the decomposition of adsorbed SiH2N(CH3)2 to adsorbed SiHN(CH3)2 and adsorbed H on silicon-terminated TiSi(210) (indexed with b < c < a) was studied in harmonic transition-state theory on RPBE//rev-vdW-DF2, where its log10 of the forward rate coefficient in s⁻¹ at 200 °C equals 10.5, its log10 of the forward rate coefficient in s⁻¹ at 300 °C equals 11.0, its log10 of the forward rate coefficient in s⁻¹ at 400 °C equals 11.3 and its log10 of the reverse rate constant in s⁻¹ at 300 °C, per site at unit coverages equals 11.7. Within harmonic transition-state theory on r2SCAN+rVV10//rev-vdW-DF2, the reaction Ru(C2H5)Cp(CO)2* → Ru(C2H4)Cp(CO)2* + H* on Ru(0001) precovered with 10.1 H per nm² (1.59 nm² cell) (remark: the same calculation in rev-vdW-DF2 missed its lab check on clean surfaces' barriers; the search may have missed a lower arrangement of the layer; may be too fast, as any rise to the separated fragments isn't counted) is found to have a log10 of the forward rate coefficient in s⁻¹ at 200 °C of 5.4, a log10 of the forward rate coefficient in s⁻¹ at 300 °C of 6.6, a log10 of the forward rate coefficient in s⁻¹ at 400 °C of 7.4 and a log10 γ (reaction probability per gas-phase collision with the surface, no blocking by the layer, 300 °C) of 0.0. the surface reaction AlClI_ads → AlI_ads + Cl_ads on NiAl(110), Al/Ni termination was studied in harmonic transition-state theory on r2SCAN+rVV10//rev-vdW-DF2 (remark: the same calculation in rev-vdW-DF2 missed its lab check on barriers), where its log10 of the forward rate coefficient in s⁻¹ at 200 °C equals 7.3, its log10 of the forward rate coefficient in s⁻¹ at 300 °C equals 8.2, its log10 of the forward rate coefficient in s⁻¹ at 400 °C equals 8.8 and its log10 of the reverse rate constant in s⁻¹ at 300 °C, per site at unit coverages equals 11.6. Within harmonic transition-state theory on rev-vdW-DF2, the reaction SiI3OCH(CH2N(CH3)2)(CH3)* → dmap* + SiI3* on Ni/Si-terminated NiSi(111) (dmap: 1-dimethylamino-2-propoxide) (remark: this method missed its lab check on barriers; a lower path, on which other bonds change too, may exist; it probably has a faster way to split; only an estimate, as no saddle converged) is found to have a log10 of the forward rate coefficient in s⁻¹ at 200 °C of 1.0, a log10 of the forward rate coefficient in s⁻¹ at 300 °C of 3.0, a log10 of the forward rate coefficient in s⁻¹ at 400 °C of 4.4, a log10 of the reverse rate constant in s⁻¹ at 300 °C, per site at unit coverages of -7.9 and a log10 of the reaction probability per gas-surface collision at 300 °C of -2.0. the surface reaction CH3F_ads → CH3_ads + F_ads on RhAl(110), Al/Rh termination was studied in harmonic transition-state theory on optB88-vdW//rev-vdW-DF2 (remark: the same calculation in rev-vdW-DF2 missed its lab check on barriers), where its log10 of the forward rate coefficient in s⁻¹ at 200 °C equals 6.7, its log10 of the forward rate coefficient in s⁻¹ at 300 °C equals 7.9, its log10 of the forward rate coefficient in s⁻¹ at 400 °C equals 8.8, its log10 of the reverse rate constant in s⁻¹ at 300 °C, per site at unit coverages equals -2.2 and its log10 of the reaction probability per gas-surface collision at 300 °C equals -4.2. Within harmonic transition-state theory on RPBE//rev-vdW-DF2, SiH3CH3* decomposition to CH3* + SiH3* on an Si-terminated PtSi(011) slab with axes labelled so that b < a < c (remark: the reactant is unbound in this method, so this means little) is found to have a log10 of the forward rate coefficient in s⁻¹ at 200 °C of -4.6, a log10 of the forward rate coefficient in s⁻¹ at 300 °C of -1.8 and a log10 of the forward rate coefficient in s⁻¹ at 400 °C of 0.1. the reaction NH* → H* + N* on Si-terminated C49-TiSi2(021) (axes a < c < b) was studied in harmonic transition-state theory on RPBE//rev-vdW-DF2, where its log10 of the forward rate coefficient in s⁻¹ at 200 °C equals 0.3, its log10 of the forward rate coefficient in s⁻¹ at 300 °C equals 2.6, its log10 of the forward rate coefficient in s⁻¹ at 400 °C equals 4.2 and its log10 of the reverse rate constant in s⁻¹ at 300 °C, per site at unit coverages equals 1.5. the reaction TaCl5* + H* → TaCl4* + HCl* on Si-terminated TaSi2(10-12) was studied in harmonic transition-state theory on r2SCAN+rVV10//rev-vdW-DF2 (remark: the same calculation in rev-vdW-DF2 missed its lab check on barriers), where its log10 of the forward rate coefficient in s⁻¹ per surface site at 200 °C, for unit coverages of the reactants equals -4.6, its log10 of the forward rate coefficient in s⁻¹ per surface site at 300 °C, for unit coverages of the reactants equals -1.4, its log10 of the forward rate coefficient in s⁻¹ per surface site at 400 °C, for unit coverages of the reactants equals 0.9 and its log10 of the reverse rate constant in s⁻¹ at 300 °C, per site at unit coverages equals 6.4.